Ge substituting for As (Ge_As) in Th3P4-type Pa3As4 (1-in-16 replacement) was studied in r²SCAN, where its energy of substitution equals 1.14 eV. Within r2SCAN+SOC, Ge substituting for Si (Ge_Si) in Zr5Si3N (P63/mcm) (1-in-12 replacement) (remark: doubtful: it includes the strain energy of another functional's geometry) is found to have an energy of substitution of -0.03 eV. Within HSE06, Br substituting for O (Br_O) in lithium niobite (P63/mmc) (1-in-16 replacement) (remark: doubtful: it includes the strain energy of another functional's geometry) is found to have an energy of substitution of 5.92 eV. Ru substituting for Nb in Nb4O5 (P42/nmc) (1 in 16) was studied in PET-OMat-S (machine-learned potential), where its energy of substitution equals 3.18 eV. Zn substituting for B in Mg3BN3 (P4/mmm) (1 in 8) was studied in MACE-MPA-0 (machine-learned potential), where its energy of substitution equals 2.21 eV. Bi substituting for Te (site 4 of 4) in NbMo2ReTe8 (Pmm2) (1 in 32) was studied in rVV10, where its energy of substitution equals 1.32 eV. Within GGA-PBEsol, Na substituting for In (Na_In) in IGZO (R3m) (1-in-7 replacement) is found to have an energy of substitution of 3.89 eV. Within PET-MAD-S 1.6 (machine-learned potential), Cd substituting for Li (Cd_Li) in NaLiPo (P4/nmm) (1-in-8 replacement) is found to have an energy of substitution of 1.47 eV. Te substituting for Sb (Te_Sb) in Fr3K2AgSb2 (R-3m) (1-in-8 replacement) was studied in GGA-PBEsol (remark: doubtful), where its energy of substitution equals -0.40 eV. Ni substituting for Al (Ni_Al) (5-fold site) in La2CuGa4Al3 (C222) (1-in-9 replacement) was studied in GGA-PBEsol, where its energy of substitution equals -0.89 eV. Within SevenNet-l3i5 (machine-learned potential), Ni substituting for Cu (Ni_Cu) in Co2AgCu (I4/mmm) (1-in-9 replacement) is found to have an energy of substitution of -0.19 eV. S substituting for As (S_As) in In4NPAs2 (P-42m) (1-in-8 replacement) was studied in HSE06, where its energy of substitution equals -0.76 eV. Within r2SCAN+D3(BJ), I substituting for Te (I_Te) (site 2 of 3) in WMo3Se5Te3 (Pm) (1-in-6 replacement) is found to have an energy of substitution of 1.00 eV. Within TM, Zr substituting for vanadium (Zr_V) in L12 VRh3 (1-in-8 replacement) (remark: doubtful: it includes the strain energy of another functional's geometry) is found to have an energy of substitution of -1.08 eV. Within HSE06, I substituting for Cl (site 2 of 4) in Sc5CCl8 (C2/m) (1 in 16) is found to have an energy of substitution of 1.48 eV. Within HSE06, Co substituting for Zn (Co_Zn) in ilmenite-type zinc metatitanate (R-3) (1-in-8 replacement) (remark: doubtful: it includes the strain energy of another functional's geometry) is found to have an energy of substitution of -0.26 eV. Within PET-OMAD-S (machine-learned potential), Ga substituting for Zn (Ga_Zn) (site 2 of 4) in BeZn7Te8 (Amm2) (1-in-14 replacement) is found to have an energy of substitution of 0.58 eV. Ti substituting for La in La2Zr2O7 (Fd-3m) (1 in 8) was studied in MACE-MPA-0 (machine-learned potential), where its energy of substitution equals 2.25 eV. Ga substituting for Sn in Ti2Sn (Cmcm) (1 in 12) was studied in GGA-PBEsol, where its energy of substitution equals 0.06 eV. Within r²SCAN, As substituting for Se (site 2 of 3) in Ba2Se3S (P1) (1 in 18) is found to have an energy of substitution of 1.29 eV. C substituting for Zn (C_Zn) in stannite-type CZGS (1-in-5 replacement) was studied in r2SCAN+D3(BJ)-ATM, where its energy of substitution equals 6.79 eV. Al substituting for Cd (Al_Cd) (site 3 of 3) in ordered Mg0.125Cd0.875Te (I-42m) (1-in-14 replacement) was studied in PET-OMat-S (machine-learned potential), where its energy of substitution equals 0.45 eV. Within GGA-PBEsol, As substituting for Se (As_Se) (site 1 of 5) in ordered Mg0.4Cd0.6Se (Cm) (1-in-15 replacement) (remark: doubtful) is found to have an energy of substitution of 2.36 eV. Al substituting for Cd (Al_Cd) in ordered Cd0.5Zn0.5O (Cmmm) (1-in-8 replacement) was studied in GAM (remark: doubtful: it includes the strain energy of another functional's geometry), where its energy of substitution equals -2.96 eV. Na substituting for Zr (Na_Zr) in HfZr2NbN4 (P4/mmm) (1-in-8 replacement) was studied in GGA-PBEsol (remark: doubtful), where its energy of substitution equals 2.63 eV. Sb substituting for Se in Cs2AgNbSe4 (C2/c) (1 in 16) was studied in PET-OMat-S (machine-learned potential), where its energy of substitution equals 2.32 eV. Within GGA-PBEsol, Fe substituting for Ni (11-fold site) in Ni6HfGe4 (P-6m2) (1 in 18) is found to have an energy of substitution of 0.33 eV. Ge substituting for Bi (Ge_Bi) in Ag4BiSb (F-43m) (1-in-4 replacement) was studied in LDA (remark: doubtful: it includes the strain energy of another functional's geometry), where its energy of substitution equals 0.71 eV. Hf substituting for Sc (Hf_Sc) (site 2 of 3) in Sc8C5 (C2/m) (1-in-16 replacement) was studied in GGA-PBEsol, where its energy of substitution equals -0.30 eV. Within r2SCAN+rVV10, K substituting for Mo (K_Mo) in 2H-molybdenum ditelluride (P63/mmc) (1-in-8 replacement) is found to have an energy of substitution of 3.70 eV. Within r2SCAN+SOC, Nb substituting for Pd in Pd (Fm-3m) (1 in 27) is found to have an energy of substitution of -3.00 eV. Br substituting for Te (Br_Te) in Co2AuTe4 (I41/amd) (1-in-16 replacement) was studied in GGA-PBEsol, where its energy of substitution equals 0.37 eV.